crystal  space group  case  theory  remark  ¹³C isotropic hyperfine parameter a_iso [MHz]  ¹³C anisotropic hyperfine parameter b (A∥ = a + 2b) [MHz]  Voronoi spin population of the atom [electrons]
4H-CSi  -  Sc_Si–Mg_Si complex, 4H polytype, charge +1, spin 2, on the hexagonal site of Si and the quasi-cubic site of Si, about Cs symmetry, nucleus: C with 3 Si at 1.85 to 1.86 Å and 1 Mg at 2.15 Å, 6.63 Å from the atom with the most spin  DD-PBE0 on HSE06 geometries  the ground state is unsure  8.99  9.02  0.399
C  Fd-3m  As on C's site next to Be on C's site, charge 0, spin 1/2, about C3v symmetry, nucleus: C with 3 C at 1.52 Å and 1 As at 1.80 Å, 1.8 Å from the atom with the most spin, mean of 3 alike  DD-PBE0 on HSE06 geometries  -  7.41  2.85  0.021